Q: What does r2SCAN+rVV10//rev-vdW-DF2 give for adsorbed Al(CH₃)₂Cl₂ → adsorbed Al(CH₃)₂Cl + adsorbed Cl on η2-CuAl(001) with Al/Cu termination, lattice axes labelled so that b < c < a (remark: this method puts whole depositions too far uphill)?
A: The reaction energy relative to isolated adsorbed species, without coadsorbate interactions is -0.29 eV.

Q: What does r2SCAN meta-GGA give for cubic SrTiO3 (Pm-3m) with Ta on 12.5% of the Ti sites (2.1×10²¹ cm⁻³) (periodic array of neutral dopants, at the undoped r2SCAN lattice) (remark: not checked against measurements; forms that distort the whole host were lower)?
A: The average linear lattice expansion if the cell were free to relax is 0.481 %, the (Δa/a)/N_dopant is 2.29 Å³ and the calculated shift in band-gap energy when only the dopants' lattice strain is included is -0.032 eV.

Task: estimate the LDA on r2SCAN+rVV10 geometries result for a shorted ferroelectric capacitor with P4mm PbTiO₃(001) meeting the terminal Co plane of CoAl(001) at both interfaces (thickness 16 cation planes, TiO₂ at the lower interface and PbO at the upper, CsCl-type CoAl electrodes at the film's in-plane lattice constant, abrupt interfaces, one domain) (remark: not checked against measurements).
Answer: Eup − E_down per unit area 0.55 J m-2

Task: estimate the HSE06 hybrid DFT result for Ga on Zr's site next to a vacancy of O in monoclinic ZrO2 (space group P21/c) (charge -2, spin 1/2, on the O site with 3 Zr at a mean 2.09 Å, about C1 symmetry, nucleus: Zr with 7 O at 2.04 to 2.27 Å, 3.46 Å from the atom with the most spin) (remark: hardly checked against measurements for such a metal; much of the isotropic part may be the PAW potential's error; the isotropic part is numerically unsure by about 3 MHz; the orbital term is left out, and may be large; the isotropic part lacks core polarization).
Answer: ⁹¹Zr isotropic hyperfine coupling constant -10.4 MHz

Q: What does rev-vdW-DF2 give for an ordered monolayer of the carboxylic acid C11H5F17O2 (R-COOH → RCOO* + H*, R = 1H,1H,2H,2H-perfluorodecyl, H* on a surface anion) on uncoated rutile-phase TiO₂(110) (2.61 molecules per square nanometre, with 1 in the computational cell) (remark: this kind of calculation missed its lab check; sensitive to the slab's thickness; such tilts were far too large)?
A: The inclination of the molecular tails to the surface normal is 50 °.

Task: estimate the harmonic transition-state theory on rev-vdW-DF2 result for MoO₂Cl₂* → MoO₂Cl* + Cl* over Si-terminated Mo₃Si(110) in the presence of 3.7 N(CH₃)₂ per nm² (cell cross-section 1.35 nm^2) (remark: this method missed its lab check on clean surfaces' barriers; the layer rearranges into a higher form than its reference, and a lower one may exist; the search may have missed a lower arrangement of the layer; may be too fast, as any rise to the separated fragments isn't counted).
Answer: log10 of the forward rate constant in s⁻¹ at 200 °C 6.3, log10 of the forward rate constant in s⁻¹ at 300 °C 7.5, log10 of the forward rate constant in s⁻¹ at 400 °C 8.3 and log₁₀ of the reaction probability per gas-surface collision at 300 °C, without blocking by the layer 0.0

Q: What does HSE06 on r2SCAN geometries give for a recoiling Te atom in Sb2Te3 (tetradymite structure, bonded to 6 Sb, 140-atom cell at 0 K, at r2SCAN+rVV10's lattice, kicked about 3° off [11-20], 45° from pointing at a bonded neighbour, on a line that passes 0.2 Å from the Te atom 4.3 Å ahead, one trajectory after a recoil of 22.6 eV) (remark: not checked against measurements; may depend on the cell's size, as an interstitial ended nearer an image of its vacancy)?
A: The total formation energy of the relaxed residual defects is 3.47 eV.

Q: What does DD-PBE0 on HSE06 geometries give for a C-on-Si antisite complexed with an O atom occupying a C lattice site in 3C-carborundum (space group F4̄3m, no. 216) (3C polytype, charge +1, spin 1/2, about C3v symmetry, nucleus: C with 4 Si at 1.88 to 1.89 Å, 5.13 Å from the atom with the most spin)?
A: The A_iso(¹³C) is 9.14 MHz, the anisotropic ¹³C HFC A_aniso (A∥ = A_iso + 2A_aniso) is 0.13 MHz and the spin-up minus spin-down electron count in the atom's Voronoi cell is 0.002 electrons.

Q: What does LAK on r2SCAN geometries give for an O atom (bonded to 1 In, 1 Ga and 2 Zn; 2.74 Å from the defect) at an O vacancy with one H 3.7 Å away (charge -1; as H on metal; the missing O was bonded to 2 Ga and 1 Zn; the metals nearest to the vacant site are Zn at 1.4 Å, In at 1.9 Å, Zn at 2.3 Å, Ga at 3.0 Å and Zn at 3.3 Å) in amorphous In-Ga-Zn oxide (In:Ga:Zn = 1:1:2) (remark: such values missed their lab check; a learned potential made the glass; metals trap two of the electrons, and in HSE06 such forms are almost never as stable as charge +1)?
A: The electric quadrupole coupling constant C_Q of the O-17 nucleus is 3.49 MHz.

Task: estimate the HSE06 hybrid DFT result for a Ti atom occupying a Mg lattice site complexed with an O vacancy in magnesium monoxide (charge +1, spin 1/2, about C2v symmetry, nucleus: Mg with 5 O at 2.06 to 2.10 Å, 4.23 Å from the atom with the most spin) (remark: the isotropic part lacks core polarization).
Answer: ²⁵Mg isotropic hyperfine coupling constant 3.12 MHz and ²⁵Mg axial hyperfine parameter b (A∥ = a + 2b) 0.17 MHz

Q: What does RPBE give for diffusion of the pair of substitutional Cl and a vacancy on Si sites along the (211) twin boundary in C11b WSi2 (remark: not checked against measurements)?
A: The segregation energy of the defect from the WSi₂ lattice interior (negative = trapped at the boundary) is -1.54 eV.

Q: What does HSE06 hybrid DFT give for a C atom occupying a Si lattice site complexed with H in an interstitial position in α-quartz silicon(IV) oxide (space group P3₂21, no. 154) (total spin moment of 0 μB in the +1 charge state and 1 μB in the 0 charge state, with a metastable structure in the +1 charge state) (remark: it has rearranged away from the named sites; one charge is never the lowest (negative U); such values missed their lab check)?
A: The Franck–Condon shift dFC in charge state +1, from the geometry of charge state 0 is 2.75 eV and the Franck–Condon shift dFC in charge state 0, from the geometry of charge state +1 is 2.04 eV.

Q: What does r2SCAN meta-GGA give for an In atom (bonded to 6 O; 3.52 Å from the defect) at an O vacancy with one H 2.5 Å away (charge -1; as H on metal; the missing O was bonded to 3 In; the metals nearest to the vacant site are In at 1.6 Å, In at 1.9 Å, In at 2.2 Å, Ga at 3.2 Å and In at 3.5 Å) in a-InGaO (In:Ga = 1:1) (remark: not checked against measurements; a learned potential made the glass; metals trap two of the electrons, and in HSE06 such forms are almost never as stable as charge +1; without the cell's charged background, about 0.2 eV higher per unit of positive charge; with the core hole its sign may differ)?
A: The initial-state contribution to the In 1s binding energy shift from the average over In atoms in the defect-free film is -0.55 eV and the initial-state ΔBE(In 1s) vs. the same atom without the defect is -0.18 eV.

Q: What does r2SCAN+rVV10 give for a shorted capacitor of polar (Pca21) Hf0.5Zr0.5O2 (001) between Ti-ended TiN(111) electrodes (8 cation planes thick, ordered alloy, rock-salt TiN strained to fit the film, single domain, polarization counted from cubic fluorite, with Al in place of all the outermost cations and 1/2 O removed for each outermost cation at its top interface, polarized away from the top interface) (remark: not checked against measurements; the film became distorted at an interface)?
A: The zero-field Pz of the mid-film structure (cubic fluorite reference) is 42.9 μC/cm2, the mid-film electric displacement is 39.9 μC/cm2, the out-of-plane strain at the film centre with respect to bulk constrained to the same in-plane lattice is 0.4 % and the average out-of-plane polar displacement of cations relative to anions in the bulk is 0.29 Å.

Q: What does r2SCAN meta-GGA give for an fcc Cu bicrystal with substitutional Ti at its Σ5 (310)[001] symmetric tilt boundary (GB area per Ti atom 0.20 nm², pulled perpendicular to the GB at 0 K with Poisson contraction suppressed, GBs spaced 12 Å apart in a 40-site bicrystal of minimum transverse size 3.6 Å, strain referred to the length L0 of the pure bicrystal)?
A: The distance between the Cu-Ti neighbours that the load stretches most (at 0% strain) is 2.91 Å and the largest void radius r_void to the nearest atomic center at ε = 0% is 2.0 Å.

Q: What does HSE06 hybrid DFT give for Mo in an interstitial position in cubic ordered In₀.₂₅Al₀.₇₅As (space group P4̄3m, no. 215) (ordered phase of the alloy) (remark: a lower state may be missing; less sure for a partly filled d or f shell; this method missed its lab check)?
A: The (+1/+2) thermodynamic transition level above the valence band edge is 0.47 eV, the (+1/+2) thermodynamic transition level below the conduction band edge is 1.68 eV, the (0/+1) thermodynamic transition level above the valence band edge is 1.08 eV and the (0/+1) thermodynamic transition level below the conduction band edge is 1.07 eV.

Task: estimate the LAK ΔSCF on r2SCAN geometries result for an O atom (of a hydroxyl; neighbours Zn at 1.96 Å (which has 4 O), In at 2.21 Å (6 O), In at 2.39 Å (6 O); H at 1.009 Å; 1.01 Å from the defect) at interstitial H (charge +1; as a hydroxyl; nearest metals Zn at 2.4 Å, In at 2.6 Å, In at 2.7 Å, In at 2.8 Å and Zn at 2.8 Å) in a-InZnO (In:Zn = 5:1) (remark: a learned potential made the glass; without the cell's charged background, about 0.2 eV higher per unit of positive charge).
Answer: oxygen 1s core-level binding energy minus its mean value in the film without defects 1.39 eV

Q: What does r2SCAN meta-GGA give for t-phase Hf₀.₅Zr₀.₅O₂ (space group P42/nmc) with 3.12 cation% Ge and 3.12 cation% Ce (cell and ions relaxed to zero stress, single Hf₁₅Zr₁₅GeCeO₆₄ SQS cell) (remark: not checked against measurements)?
A: The shortest pseudocubic lattice parameter is 5.082 Å, the median of the three pseudocubic lattice parameters is 5.085 Å and the maximum pseudocubic lattice parameter is 5.229 Å.

Task: estimate the r2SCAN on r2SCAN+rVV10 geometries result for a surface O atom (bonded to 2 Hf, and to Al of the adsorbate; 0.2 Å below the adsorbate-free surface's top heavy atom) beside the adsorbed product of the step O-H* + AlMe2Cl → O-AlMeCl* + CH4 on hydroxylated monoclinic HfO2(001), with 7.6 bridging OH per nm² (coverage 0.95 per nm²) (remark: the product may have lower forms).
Answer: ground-state QTAIM charge of O -1.41 e and Bader charge of O with the core hole (hole charge included) -0.84 e

Task: estimate the LAK on r2SCAN geometries result for rutile GeO₂ (P42/mnm) doped with Sn on 2.08% of the Ge sites (7.5×10²⁰ cm⁻³) (without spin-orbit coupling, periodic arrangement of neutral dopant atoms, undoped bulk r2SCAN cell dimensions) (remark: the same calculation in HSE06 missed its lab check).
Answer: calculated ΔEg on doping (host-like band edges) 0.053 eV

Q: What does harmonic transition-state theory on RPBE//rev-vdW-DF2 give for the reaction Co(tmeda)Cl* → Co(tmeda)* + Cl* on Co/Si-terminated CoSi2(110) (tmeda: tetramethylethylenediamine) (remark: only an estimate, as no saddle converged)?
A: The log10 of the forward rate constant in s⁻¹ at 200 °C is 10.7, the log10 of the forward rate constant in s⁻¹ at 300 °C is 11.1, the log10 of the forward rate constant in s⁻¹ at 400 °C is 11.3 and the log10(k_rev/s⁻¹) at 300 °C, per site at unit coverages is 7.1.

Q: What does r2SCAN + T-matrix and Boltzmann transport give for F in an interstitial position in α-aluminum(III) oxide (+1 charge state, 1 × 10²⁰ defects per cm³, excluding scattering by free carriers, isotropic average) (remark: this method missed its lab check on dopants that give free carriers; the defect's scattering is probably a little low; may not be converged in the phonon mesh)?
A: The κL (300 K, boundary MFP 20 nm) is 11.0 W m⁻¹ K⁻¹, the κL (300 K, boundary MFP 100 nm) is 17.1 W m⁻¹ K⁻¹ and the κL (300 K, boundary MFP 1000 nm) is 24.6 W m⁻¹ K⁻¹.

Task: estimate the HISS result for a Si atom occupying a Hf lattice site in ordered Hf₀.₅Zr₀.₅O₂ (space group Pc, no. 7) (total magnetic moment 1 μB for q = -1 and 0 μB for q = -2) (remark: such values missed their lab check).
Answer: vertical electron photoionization energy of the defect in charge state -2 2.20 eV

Task: estimate the r2SCAN meta-GGA result for a Pd atom occupying an Al lattice site in monoclinic Al₇BN₈ (space group Cm, no. 8) (atomically ordered alloy, substitution at the 4b Wyckoff site, 4 neighbouring N atoms, average site–N distance 1.90 Å) (remark: the spin is unsure).
Answer: unpaired-electron count n_unp at a net charge of +3 0.0, unpaired-electron count n_unp at a net charge of +2 1, unpaired-electron count n_unp at a net charge of +1 0.0, unpaired-electron count n_unp at a net charge of 0 1, unpaired-electron count n_unp at a net charge of -2 1 and unpaired-electron count n_unp at a net charge of -3 0.0